First-principles data

Calculations on a shorted capacitor of polar (Pca21) Hf0.5Zr0.5O2 (001) between W(110) electrodes (8 cation planes thick, ordered alloy, bcc W strained to fit the film, abrupt single-domain model, polarization counted from cubic fluorite, with Nb in place of the metal of the electrode's first plane at its top interface, polarized toward the top interface) with LDA on r²SCAN+rVV10 geometries (remark: not checked against measurements) yield a top-interface electron Schottky barrier shift with respect to the unmodified interface of -0.72 eV.

With HSE06 (partly with r²SCAN force constants) + T-matrix and Boltzmann transport, we obtain for O on Te's site in ZnTe (space group F-43m) (neutral, O relaxed off the site) (remark: the same calculation in r2SCAN missed its lab check) a critical defect concentration for a 10% drop in κ$_L$ at 300 K of 5e+18 per cm³ and a critical defect concentration for a 50% drop in κ$_L$ at 300 K of 7.7e+19 per cm³.

Calculations on a substitutional arsenic dopant next to a substitutional tellurium dopant in diamond cubic elemental silicon (total magnetic moment 1 μB for q = +2 and 0 μB for q = +1) with DD-r²SCAN (remark: it has rearranged away from the named sites; the pair isn't bound at some charges; one vibration describes it poorly; such values missed their lab check) yield a S$_{HR}$ in charge state +2, from the geometry of charge state +1 of 35, an effective phonon energy ħΩ in charge state +2, along the +2/+1 configuration coordinate of 12 meV, a S$_{HR}$ in charge state +1, from the geometry of charge state +2 of 21, an effective phonon energy ħΩ in charge state +1, along the +2/+1 configuration coordinate of 13 meV and an emission FWHM at 0 K for electron capture in charge state +2 of 0.07 eV.

With r²SCAN with HSE06 band edges, we obtain for Rh on Zr's site in Pb2ZrTiO6 (space group R3m) (in the growth that favours it most, with chemical potentials relative to the elements of -0.62 eV for Rh and -8.84 eV for Zr) (remark: not checked against measurements) a ΔE$_f$(q = +2) with the Fermi energy at the VBM of -1.05 eV, a ΔE$_f$(q = +1) with the Fermi energy at the VBM of -0.35 eV, a ΔE$_f$(q = 0) with the Fermi energy at the VBM of 0.62 eV, a ΔE$_f$(q = -1) with the Fermi energy at the VBM of 1.81 eV, a ΔE$_f$(q = -2) with the Fermi energy at the VBM of 4.86 eV and a ΔE$_f$(q = -3) with the Fermi energy at the VBM of 7.79 eV.